At the r2SCAN meta-GGA level, Sr2MgGe2O7 in P-421m (-0.5% uniaxial strain along [001]) (remark: doubtful) shows an orientationally averaged effective hole mass (harmonic average) of 6.225 mₑ.

At the DFT (PBEsol) level, ZrHfPb2O6 in I4mm (remark: without LO-TO splitting) shows an ω_max(Γ) of 815 cm^-1.